Calculated properties

Task: estimate the PBEsol result for a neutral Nb-site vacancy (V_Nb) in high-temperature tetragonal NbO5P (28-atom cell).
Answer: net spin moment of the cell 5 μB and largest spin moment on one atom 1.286 μB

Q: What does PBEsol give for a neutral interstitial F atom (F_i) in monoclinic ordered MgSi0.5Ge0.5O3 in Cm, no. 8 (30-atom cell)?
A: The net spin moment of the cell is 1 μB and the largest spin moment on one atom is 0.258 μB.